Calculated properties

At the r²SCAN and r²SCAN+rVV10 level, CsSmS₂ (space group No. 166) shows an ε_inf of 4.68, a phonon contribution to the static permittivity of 7.48, a refractive index of 2.16, an optical birefringence of 0.165, an electronic zero-frequency reflectivity R(0) of 0.135 and an electronic polarisability of 15.7 Å³ per formula unit. At the r²SCAN and r²SCAN+rVV10 level, tetragonal TlS (space group No. 140) shows an ε_inf of 8.52, a refractive index of 2.92, an optical birefringence of 0.310, an electronic zero-frequency reflectivity R(0) of 0.240, an electronic polarisability of 8.81 Å³ per formula unit and a highest polar LO phonon frequency of 274 cm-1. According to r²SCAN and HSE06, Co(IO₃)₂ (space group No. 4) has an ε_inf of 3.82, a phonon contribution to the static permittivity of 3.70, a refractive index of 1.96, an optical birefringence of 0.188, an electronic zero-frequency reflectivity R(0) of 0.104 and an electronic polarisability of 15.3 Å³ per formula unit. At the HSE06 level, CuGa₂AsTe₂ (space group No. 119) shows an ε_inf of 10.3, a refractive index of 3.21, an optical birefringence of 0.070, an electronic zero-frequency reflectivity R(0) of 0.276 and an electronic polarisability of 27.5 Å³ per formula unit. At the HSE06 level, Cu₃PO₄ (space group No. 215) shows an ε_inf of 3.79, a refractive index of 1.95, an optical birefringence of 0.000, an electronic zero-frequency reflectivity R(0) of 0.103 and an electronic polarisability of 10.3 Å³ per formula unit. At the HSE06 level, Mg₄MnSe₅ (space group No. 8) shows an ε_inf of 4.45, a refractive index of 2.11, an optical birefringence of 0.010, an electronic zero-frequency reflectivity R(0) of 0.127 and an electronic polarisability of 32.9 Å³ per formula unit. At the HSE06 level, Ba2SrWO6 (space group C2/m) shows an ε_inf of 3.90, a refractive index of 1.98, an optical birefringence of 0.009, an electronic zero-frequency reflectivity R(0) of 0.108 and an electronic polarisability of 18.6 Å³ per formula unit. According to HSE06, Sr2GaSbS5 (space group Cmc21) has an ε_inf of 6.18, a refractive index of 2.49, an optical birefringence of 0.281, an electronic zero-frequency reflectivity R(0) of 0.182 and an electronic polarisability of 32.9 Å³ per formula unit. At the r²SCAN and r²SCAN+rVV10 level, CaBiCuSe₃ (space group No. 11) shows an ε_inf of 9.47, a phonon contribution to the static permittivity of 21.8, a refractive index of 3.08, an optical birefringence of 0.332, an electronic zero-frequency reflectivity R(0) of 0.260 and an electronic polarisability of 26.0 Å³ per formula unit. According to HSE06, AgPd(BF₄)F₂ (space group No. 1) has an ε_inf of 2.46, a refractive index of 1.57, an optical birefringence of 0.147, an electronic zero-frequency reflectivity R(0) of 0.049 and an electronic polarisability of 9.77 Å³ per formula unit. According to r²SCAN, Mg₂TeO₅ (space group No. 15) has an ε_inf of 3.29, a phonon contribution to the static permittivity of 6.60, a refractive index of 1.81, an optical birefringence of 0.071, an electronic zero-frequency reflectivity R(0) of 0.084 and an electronic polarisability of 9.17 Å³ per formula unit. According to HSE06, CaNi₂O₄ (space group No. 57) has an ε_inf of 6.83, a refractive index of 2.61, an optical birefringence of 0.143, an electronic zero-frequency reflectivity R(0) of 0.199 and an electronic polarisability of 11.1 Å³ per formula unit. At the HSE06 level, ternary skutterudite Ge₃Ir₂S₃ (space group No. 148) shows an ε_inf of 11.1, a refractive index of 3.33, an optical birefringence of 0.030, an electronic zero-frequency reflectivity R(0) of 0.289 and an electronic polarisability of 26.6 Å³ per formula unit. At the r²SCAN and r²SCAN+rVV10 level, Bi₃PS₃ (space group No. 11) (remark: has imaginary modes) shows an ε_inf of 21.0, a refractive index of 4.58, an optical birefringence of 1.582, an electronic zero-frequency reflectivity R(0) of 0.412, an electronic polarisability of 38.5 Å³ per formula unit and a highest polar LO phonon frequency of 306 cm-1. At the HSE06 level, AgPF6 (space group Fm-3m) shows an ε_inf of 1.79, a refractive index of 1.34, an optical birefringence of 0.000, an electronic zero-frequency reflectivity R(0) of 0.021 and an electronic polarisability of 6.69 Å³ per formula unit. At the r²SCAN and r²SCAN+rVV10 level, Cs2PtI6 (space group Fm-3m) shows an ε_inf of 5.22, a phonon contribution to the static permittivity of 2.18, a refractive index of 2.28, an optical birefringence of 0.000, an electronic zero-frequency reflectivity R(0) of 0.153 and an electronic polarisability of 50.7 Å³ per formula unit. According to r²SCAN, MgMo2O7 (space group P21) (remark: has imaginary modes) has an ε_inf of 2.98, a refractive index of 1.73, an optical birefringence of 0.112, an electronic zero-frequency reflectivity R(0) of 0.071, an electronic polarisability of 15.1 Å³ per formula unit and a highest polar LO phonon frequency of 1020 cm-1. According to r²SCAN, KCdB3O6 (space group C2/c) has an ε_inf of 2.57, a refractive index of 1.60, an optical birefringence of 0.111, an electronic zero-frequency reflectivity R(0) of 0.054, an electronic polarisability of 11.7 Å³ per formula unit and a highest polar LO phonon frequency of 1540 cm-1. According to r²SCAN+U and PBEsol+U, orthorhombic perovskite CaCrO₃ has an ε_inf of 11.1, a phonon contribution to the static permittivity of 35.2, a refractive index of 3.34, an optical birefringence of 0.491, an electronic zero-frequency reflectivity R(0) of 0.290 and an electronic polarisability of 9.66 Å³ per formula unit. According to r²SCAN, Zn₂GeF₈ (space group No. 12) has an ε_inf of 2.34, a phonon contribution to the static permittivity of 7.04, a refractive index of 1.53, an optical birefringence of 0.015, an electronic zero-frequency reflectivity R(0) of 0.044 and an electronic polarisability of 9.22 Å³ per formula unit. According to r²SCAN and r²SCAN+rVV10, Ba₃SrCa₂Te₆ (space group No. 12) has an ε_inf of 5.62, a phonon contribution to the static permittivity of 5.64, a refractive index of 2.37, an optical birefringence of 0.016, an electronic zero-frequency reflectivity R(0) of 0.166 and an electronic polarisability of 66.4 Å³ per formula unit. At the HSE06 level, La₂GaAlO₆ (space group No. 12) shows an ε_inf of 4.25, a refractive index of 2.06, an optical birefringence of 0.033, an electronic zero-frequency reflectivity R(0) of 0.120 and an electronic polarisability of 14.1 Å³ per formula unit. At the r²SCAN and HSE06 level, RbRuF₆ (space group No. 166) (remark: has imaginary modes) shows an ε_inf of 2.28, a refractive index of 1.51, an optical birefringence of 0.028, an electronic zero-frequency reflectivity R(0) of 0.041, an electronic polarisability of 9.25 Å³ per formula unit and a highest polar LO phonon frequency of 708 cm-1. At the HSE06 level, Li₂BeSiO₄ (space group No. 7) shows an ε_inf of 2.63, a refractive index of 1.62, an optical birefringence of 0.015, an electronic zero-frequency reflectivity R(0) of 0.056 and an electronic polarisability of 5.90 Å³ per formula unit. In experiments on Li2BeSiO4 (Pc), the refractive index is 1.622 (liberite, at 589 nm, least principal value).